First-principles data

formula, symmetry, case, functional, remark, result
NH2- and NH-terminated a-Si3N4 (rearranged structure), -, "one impact of a neutral 35 eV Ar atom, incident along the normal, aimed at a point 0.1 Å from the highest Si atom, on a line that passes 0.60 Å from H 0.7 Å above the top and 0.66 Å from N at the top, slab at 0 K", PBEsol on r2SCAN geometries, "not checked against measurements; a longer run might end differently; one trajectory, not a mean; a learned potential made the glass", "lasting energy change (of the relaxed slab and whatever left it, at rest, over the untouched slab and the free projectile) 4.05 eV"
F-43m ZnSe containing 6.9×10²⁰ cm⁻³ of N_Se defects (3.12% of Se sites), -, "neutral dopants in a periodic supercell, undoped r2SCAN lattice parameters, without SOC", r2SCAN, the same calculation in HSE06 missed its lab check, calculated change in the band gap (undoped host with as many holes in jellium) 0.019 eV; rise of the absorption edge (undoped host with as many holes in jellium) 0.290 eV; optical effective mass (undoped host with as many holes in jellium) 0.698 m_e; unscreened plasma energy (undoped host with as many holes in jellium) 1.16 eV
"H2* → 2H* step on Ru(10-15) precovered with N,N'-dimethylacetamidinate (Me-amd) at 2.4 per nm²", -, "1.69 nm² cell, Me-amd: N,N'-dimethylacetamidinate", optB88-vdW//rev-vdW-DF2, the same calculation in rev-vdW-DF2 missed its lab check on clean surfaces' barriers, reverse activation barrier from the separately adsorbed products 1.13 eV
single F atom inserted into amorphous TaN, -, "strongest binding site per cell, averaged across cells", r2SCAN, "a most stable site has a host atom moved to another place, and a lower one may have been missed; a learned potential made the glass", coordination number of F 2.7
amorphous indium zinc oxide with an atomic In:Zn ratio of 1:5, -, "Zn atom (bonded to 4 O; 3.51 Å from the defect) at an O vacancy (charge +2; the missing O was bonded to 4 Zn; nearest metals Zn at 1.9 Å, Zn at 2.2 Å, Zn at 2.5 Å, Zn at 2.5 Å and Zn at 3.3 Å)", LAK on r2SCAN geometries, such values missed their lab check; a learned potential made the glass, quadrupole coupling C_Q of ⁶⁷Zn 16.9 MHz
reaction TiF4* → TiF3* + F* on Al-terminated γ-TiAl(110) precovered with 17.5 Al per nm², -, A = 1.37 nm², harmonic transition-state theory on optB88-vdW//rev-vdW-DF2, "the same calculation in rev-vdW-DF2 missed its lab check on clean surfaces' barriers; the saddle has no imaginary mode on a rigid slab; may be too fast, as any rise to the separated fragments isn't counted", log10 of the forward rate constant in s⁻¹ (200 °C) 6.0; log10 of the forward rate constant in s⁻¹ (300 °C) 7.3; log10 of the forward rate constant in s⁻¹ (400 °C) 8.3; log10 of the reaction probability per collision from the gas (300 °C) 0.0
pristine CoSi2(111) terminated by a complete Si–Co–Si triple layer, -, "F atom (bonded to Mo; 3.0 Å above the adsorbate-free surface's top heavy atom) of intact adsorbed MoF6, θ = 0.91 nm⁻²", r2SCAN ΔSCF on r2SCAN+rVV10 geometries, "not checked against measurements; partly dissociated, with a bond stretched by over 18%; at best metastable, as a reacted form is lower", "core-level F 1s binding-energy shift (relative to F bonded to Mo in gaseous MoF6, after adding the adsorbate-free surface's work function) -4.34 eV; initial-state part of the F 1s shift (relative to F bonded to Mo in gaseous MoF6, after adding the adsorbate-free surface's work function) -1.27 eV; final-state (screening) part of the F 1s shift (relative to F bonded to Mo in gaseous MoF6, after adding the adsorbate-free surface's work function) -3.07 eV"
interstitial hydrogen in amorphous indium silicon oxide (In:Si = 14:1), -, "152-atom supercell, sample 5, EF at the CBM, referenced to ½H2", HISS, a learned potential made the glass; not checked against measurements, "formation energy at the most stable site (charge +1) -1.51 eV; formation energy at the most stable site (charge -1, counting only the hydride at -1) 0.85 eV"
CH3CH2OH* → CH3CHOH* + H* on Ir(111) with 2.5 Me-amd per nm², -, "1.61 nm² cell, Me-amd: N,N'-dimethylacetamidinate", rev-vdW-DF2, this method missed its lab check on clean surfaces' barriers; it binds differently on the clean surface; the clean surface's cell may differ in width, "energy of the transition state less that on the clean surface, both relative to the gas 0.16 eV"
"freestanding HfO2 membrane with (010) faces and 6 cation layers, derived from the polar oIII polymorph (Pca2_1)", -, "polar axis c, 2×1 cell, bare, doped with 1 Ti for Hf per 53 Å² cell, dopants in the second cation layer at the face with the higher vacuum level before doping", r2SCAN+rVV10, not checked against measurements, solution energy (taking up rutile TiO2 and giving off monoclinic HfO2) -0.343 eV per Ti; change on doping in the vacuum-level step (face with the higher vacuum level before doping minus face with the lower vacuum level before doping) -0.15 eV
amorphous indium zinc oxide with an atomic In:Zn ratio of 2:1, -, "In atom (bonded to 5 O at 2.01 to 2.30 Å), defect-free, melt-quenched sample 4", r2SCAN with semicore states, "such values missed their lab check, which had only other elements; a learned potential made the glass", quadrupole coupling C_Q of ¹¹⁵In -320 MHz
zinc-blende carborundum, -, "Cu atom occupying a C lattice site (CuC), 1 × 10²⁰ cm⁻³ defects in the +2 charge state, 1 unpaired electron each, excluding scattering by free carriers", HSE06 (partly with r2SCAN force constants) + T-matrix and Boltzmann transport, "the same calculation in r2SCAN missed its lab check on dopants that give free carriers; the defect's scattering is probably a little low; leaves out scattering by the defect's spin or reorientation; may not be converged in the phonon mesh; rough, as its electronic state depends on the k-points", lattice thermal conductivity at 200 K 176 W/(m K); lattice thermal conductivity at 400 K 126 W/(m K); lattice thermal conductivity at 600 K 99.2 W/(m K)
reaction Ru(chd)(CO)3* → Ru(chd)(CO)2* + CO* on Al/Ru-terminated RuAl(110), -, "chd: 1,3-cyclohexadiene", rev-vdW-DF2, "this method missed its lab check; the barrier may be too low, as DFT didn't follow the whole path", activation barrier from the adsorbed reactant 0.24 eV; energy of the transition state relative to the gas-phase reactant -3.54 eV
amorphous phase of In-Ga-Zn-O with 3:1:2 cation stoichiometry, -, "O atom (bonded to 1 In, 1 Ga and 1 Zn; 3.18 Å from the defect) at an O vacancy holding one H (charge -1; as H on metal; the missing O was bonded to 1 In, 1 Ga and 2 Zn; nearest metals Ga at 2.0 Å, Zn at 2.1 Å, Zn at 2.1 Å, In at 2.5 Å and Ga at 3.3 Å)", r2SCAN, "not checked against measurements; a learned potential made the glass; it may ionize in a larger cell; metals trap two of the electrons, and in HSE06 such forms are almost never as stable as charge +1; without the cell's charged background, about 0.2 eV higher per unit of positive charge; with the core hole its sign may differ", initial-state O 1s binding-energy shift (relative to its element's mean in the defect-free film) -0.22 eV; initial-state O 1s binding-energy shift (relative to the same atom without the defect) -0.06 eV
amorphous phase of In-Ga-Zn-O with 2:3:1 cation stoichiometry, -, "O atom (neighbours Ga at 1.85 Å (which has 4 O), In at 2.09 Å (5 O), In at 2.17 Å (5 O); 2.74 Å from the defect) at an O vacancy with one H 3.4 Å away (charge -1; as H on metal; the missing O was bonded to 2 In, 1 Ga and 1 Zn; the metals nearest to the vacant site are In at 1.5 Å, In at 1.8 Å, In at 2.6 Å, In at 2.8 Å and Ga at 3.4 Å)", LAK ΔSCF on r2SCAN geometries, "not checked against measurements; a learned potential made the glass; metals trap two of the electrons, and in HSE06 such forms are almost never as stable as charge +1; without the cell's charged background, about 0.2 eV higher per unit of positive charge", core-level O 1s binding-energy shift (relative to its element's mean in the defect-free film) 0.35 eV
amorphous phase of In-Ga-Zn-O with 1:3:2 cation stoichiometry, -, "Zn atom (with a share of the trapped electrons; neighbours O at 2.03, 2.10 and 2.16 Å; nearest metal Ga at 2.45 Å; 1.16 Å from the defect) at an O vacancy (charge 0; the missing O was bonded to 1 Ga and 3 Zn; nearest metals Zn at 1.2 Å, Ga at 1.4 Å, Zn at 3.0 Å, Zn at 3.2 Å and Ga at 3.2 Å)", r2SCAN, such values missed their lab check; a learned potential made the glass; includes a lasting rearrangement of the glass, quadrupole coupling C_Q of ⁶⁷Zn -23.4 MHz; field-gradient asymmetry η 0.65
"w-Al0.67Sc0.33N(0001) capacitor (Mo(110) electrodes, shorted, V = 0)", -, "8 cation planes thick, ordered alloy with zigzag chains of the rarer cation, bcc Mo strained to fit the film, abrupt single-domain model, with Al in place of the metal of the electrode's first plane at its top interface, polarized away from the top interface", RPBE on r2SCAN+rVV10 geometries, not checked against measurements; an electrode reconstructed, shift of the top interface's electron barrier from the unmodified interface's -0.29 eV
cassiterite (tin(IV) oxide), -, "Rh atom occupying a Sn lattice site (RhSn), charge +1, spin 1, about D2h symmetry, nucleus: Rh with 6 O at 1.94 to 1.96 Å, part of the defect and with the most spin", DD-PBE0 on HSE06 geometries, "transition-metal guests' couplings missed their lab check; the orbital term is left out, and may be large", isotropic ¹⁰³Rh hyperfine coupling a 39.6 MHz; axial ¹⁰³Rh hyperfine coupling b (A∥ = a + 2b) -10.8 MHz
amorphous ZnSnO3 with one added Ru atom, -, EF at midgap, HSE06 on r2SCAN geometries, "not checked against measurements; a learned potential made the glass; the cell was lower at charge +3, which isn't counted; charge or spin leaves the guest in some cells; an electronic state is unsure; this method may prefer other sites", most stable charge state 4 e
amorphous phase of In-Ga-Zn-O with 5:1:3 cation stoichiometry, -, "O atom (bonded to 2 In and 2 Zn; 2.90 Å from the defect) at an O vacancy with one H 2.5 Å away (charge -1; as H on metal; the missing O was bonded to 2 In, 1 Ga and 1 Zn; the metals nearest to the vacant site are In at 1.8 Å, In at 1.9 Å, In at 2.7 Å, In at 3.3 Å and Ga at 3.6 Å)", r2SCAN, "not checked against measurements; a learned potential made the glass; it may ionize in a larger cell; metals trap two of the electrons, and in HSE06 such forms are almost never as stable as charge +1; without the cell's charged background, about 0.2 eV higher per unit of positive charge; with the core hole its sign may differ", initial-state O 1s binding-energy shift (relative to its element's mean in the defect-free film) -0.29 eV; initial-state O 1s binding-energy shift (relative to the same atom without the defect) -0.11 eV
diamond-cubic Ge, Fd-3m, "Hg on Ge's site, at the measured lattice, charge 0, spin 1, about C3v symmetry, nucleus: Ge with 4 Ge at 2.43 to 2.46 Å, 3.99 Å from the atom with the most spin, mean of 3 alike", r2SCAN on HSE06 geometries, the ground state is unsure; probably depends on the cell's size; sensitive to the k-mesh, net spin on the atom (in its Voronoi cell) 0.017 electrons
bare bixbyite-type Y2O3(111), -, "top Y atom (originally bonded to 5 O) carrying 1 SCH3 (the surface has 1 H on its O atoms), cell area 1.94 nm²", r2SCAN+rVV10, a state may be metastable, Bader charge of the Y atom 2.15 e; total Bader charge of the ligands -0.74 e; outward displacement of the Y atom -0.02 Å; length of the Y atom's shortest bond to the surface 2.13 Å; number of the Y atom's remaining bonds to the surface 4
aq. reaction producing H2SO4 + SiH(OH)(GeH3)2 from S(O)2(OH)(OOH) + SiH2(GeH3)2, -, "undissociated species, c = 1 mol/L, pure H2O as implicit solvent only", LC-ωPBE-D3(BJ)/SMD//B3LYP-D4, checked against only a few measurements, Gibbs energy of reaction at 25 °C -427.7 kJ/mol
wurtzite AlN, P63mc, "Os on Al's site, charge +2, spin 1/2, about Cs symmetry, nucleus: Al with 4 N at 1.86 to 1.95 Å, 3.24 Å from the atom with the most spin, mean of 2 alike", PBEsol on HSE06 geometries, the isotropic part lacks core polarization, isotropic ²⁷Al hyperfine coupling a 10.2 MHz; axial ²⁷Al hyperfine coupling b (A∥ = a + 2b) 1.38 MHz